| Crystal | Symmetry | Case | Functional | Result |
|---|---|---|---|---|
| tetragonal K5Sr2Bi3 | I4/mmm, no. 139 | - | DFT-PBEsol | atomic volume 43 A^3/atom |
| tetragonal ordered InP0.2As0.8 | I-4m2, no. 119 | (100) surface, 6.5 Å thick film | SevenNet-l3i5 (machine-learned potential) | surface energy 0.5 J/m^2 |